DFT results

r2SCAN run on rubidium barium phosphate in Pnma, orthorhombic, neutral barium monovacancy finished: net magnetic moment of the vacancy supercell relative to the pristine supercell = 1.99 μ_B
r2SCAN+rVV10 run on Li2ZnI4 in Pnma, neutral Zn vacancy finished: net magnetic moment of the vacancy supercell relative to the pristine supercell = 0.00 μ_B
r2SCAN+rVV10 run on In2GeSe4 in C2/m, neutral Se vacancy finished: net magnetic moment of the vacancy supercell relative to the pristine supercell = 0.00 μ_B
r2SCAN run on Ga3Ni4Si in R3, rhombohedral, neutral nickel monovacancy finished: net magnetic moment of the vacancy supercell relative to the pristine supercell = 0.00 μ_B
r2SCAN+U run on MnO3Zr in R3c, rhombohedral, neutral oxygen monovacancy finished: net magnetic moment of the vacancy supercell relative to the pristine supercell = 0.00 μ_B
r2SCAN run on N3TaZn2 in Cmc21, orthorhombic, neutral tantalum monovacancy finished: net magnetic moment of the vacancy supercell relative to the pristine supercell = 1 μ_B
r2SCAN+rVV10 run on GeHgTe in P3m1, trigonal, neutral mercury monovacancy finished: net magnetic moment of the vacancy supercell relative to the pristine supercell = 0.00 μ_B
r2SCAN run on Rh2SiSr2 in C2/c, monoclinic, neutral strontium monovacancy finished: net magnetic moment of the vacancy supercell relative to the pristine supercell = 0.00 μ_B
r2SCAN run on ordered Ga0.75Al0.25P in I-42m, tetragonal, neutral gallium monovacancy finished: net magnetic moment of the vacancy supercell relative to the pristine supercell = 3 μ_B
r2SCAN run on InN2Zr3 in P63/mmc, hexagonal, neutral indium monovacancy finished: net magnetic moment of the vacancy supercell relative to the pristine supercell = 2.94 μ_B
r2SCAN+rVV10 run on AgBr4Sb in P2/c, monoclinic, neutral antimony monovacancy finished: net magnetic moment of the vacancy supercell relative to the pristine supercell = 1 μ_B
r2SCAN run on Au3Ba3Zn in C2/m, monoclinic, neutral zinc monovacancy finished: net magnetic moment of the vacancy supercell relative to the pristine supercell = 0.00 μ_B
r2SCAN run on ordered Ga0.75Al0.25N in Pmn21, orthorhombic, neutral nitrogen monovacancy finished: net magnetic moment of the vacancy supercell relative to the pristine supercell = 1 μ_B
HSE06 run on Ga4O9Sr3 in P-1, triclinic, neutral oxygen monovacancy finished: net magnetic moment of the vacancy supercell relative to the pristine supercell = 0.00 μ_B
r2SCAN+rVV10 run on Ag2GeHgSe3Te in Cm, monoclinic, neutral silver monovacancy finished: net magnetic moment of the vacancy supercell relative to the pristine supercell = 0.00 μ_B
r2SCAN run on CaO6SnTi2 in Amm2, orthorhombic, neutral oxygen monovacancy finished: net magnetic moment of the vacancy supercell relative to the pristine supercell = 0.00 μ_B
r2SCAN+rVV10 run on RbAg3Te2 in C2/m, neutral Ag vacancy finished: net magnetic moment of the vacancy supercell relative to the pristine supercell = 0.00 μ_B
r2SCAN run on CuNa2O2 in Immm, orthorhombic, neutral oxygen monovacancy finished: net magnetic moment of the vacancy supercell relative to the pristine supercell = 2 μ_B
r2SCAN run on BaLaO in P4/nmm, neutral O vacancy finished: net magnetic moment of the vacancy supercell relative to the pristine supercell = 0.00 μ_B
r2SCAN+rVV10 run on Bi3S6Sb in P21/m, monoclinic, neutral sulfur monovacancy finished: net magnetic moment of the vacancy supercell relative to the pristine supercell = 0.00 μ_B
r2SCAN run on AlSiTe in R-3m, rhombohedral, neutral aluminum monovacancy finished: net magnetic moment of the vacancy supercell relative to the pristine supercell = 0.00 μ_B
r2SCAN+rVV10 run on stannite Cu2HgSe4Sn, neutral copper monovacancy finished: net magnetic moment of the vacancy supercell relative to the pristine supercell = 0.00 μ_B
r2SCAN run on LaNb3O12Sr3 in R3, rhombohedral, neutral oxygen monovacancy finished: net magnetic moment of the vacancy supercell relative to the pristine supercell = 0.00 μ_B
r2SCAN+rVV10 run on InS2Tl3 in C2/m, monoclinic, neutral sulfur monovacancy finished: net magnetic moment of the vacancy supercell relative to the pristine supercell = 0.00 μ_B
r2SCAN+rVV10 run on ordered Mg0.8Cd0.2Se in P3m1, trigonal, neutral selenium monovacancy finished: net magnetic moment of the vacancy supercell relative to the pristine supercell = 0.00 μ_B
r2SCAN run on AuNiZr in I4mm, tetragonal, neutral zirconium monovacancy finished: net magnetic moment of the vacancy supercell relative to the pristine supercell = 0.00 μ_B
r2SCAN run on Zr3TaN4 in Pm-3m, neutral N vacancy finished: net magnetic moment of the vacancy supercell relative to the pristine supercell = 0.00 μ_B
r2SCAN run on Ti2CH in R-3m, neutral H vacancy finished: net magnetic moment of the vacancy supercell relative to the pristine supercell = 0.29 μ_B
r2SCAN+rVV10 run on NaCuHf2Se5 in Cmcm, neutral Se vacancy finished: net magnetic moment of the vacancy supercell relative to the pristine supercell = 0.00 μ_B
r2SCAN run on AlCdSbTe in R3m, rhombohedral, neutral aluminum monovacancy finished: net magnetic moment of the vacancy supercell relative to the pristine supercell = 2.78 μ_B
HSE06 run on KO6SbTe in P-31c, trigonal, neutral oxygen monovacancy finished: net magnetic moment of the vacancy supercell relative to the pristine supercell = 0.00 μ_B
r2SCAN run on Al2O15Ti7 in C2/m, monoclinic, neutral oxygen monovacancy finished: net magnetic moment of the vacancy supercell relative to the pristine supercell = 1.14 μ_B